| compound | symmetry | functional | result |
|---|---|---|---|
| Na5AgS3 | C2/c | DFT (r2SCAN) | effective mass of holes in the c direction 0.81 m_0; hole mass along the b-axis 3.9 m_0; hole effective mass along a* 18 m_0 |
| PtGeO4 | C2/m | r2SCAN+rVV10 | C44 115 GPa; C55 88.7 GPa; C66 62.6 GPa; C15 -45.8 GPa; C25 -37.7 GPa; C35 -130 GPa |